Calculated properties

| compound | symmetry | system | theory | remark | Huang Rhys factor (charge 0, from the geometry of charge -1) | effective phonon energy (charge 0, along the 0/-1 configuration coordinate) [meV] | Huang Rhys factor (charge -1, from the geometry of charge 0) | effective phonon energy (charge -1, along the 0/-1 configuration coordinate) [meV] | emission width at 0 K (hole capture at charge -1) [eV] |
|---|---|---|---|---|---|---|---|---|---|
| hafnium(IV) silicate (HfSiO$_4$) | I4$_1$/amd, #141 | phosphorus on the silicon site, total magnetization (μB): 1 for q = 0, 0 for q = -1 | DD-r2SCAN | one charge is never the lowest (negative U); it has rearranged away from the named sites; one vibration describes it poorly; such values missed their lab check | 46 | 67 | 47 | 51 | 0.57 |